Cs2TlYF6 [Fm-3m, no. 225]; r2SCAN; avg. Bader charge (Cs) 0.92 e; avg. Bader charge (Tl) 0.88 e; avg. Bader charge (Y) 2.35 e; avg. Bader charge (F) -0.85 e
Sr2Pt3In5 [Cmc21, no. 36]; r2SCAN; avg. Bader charge (Sr) 1.36 e; avg. Bader charge (Pt) -1.45 e; avg. Bader charge (In) 0.32 e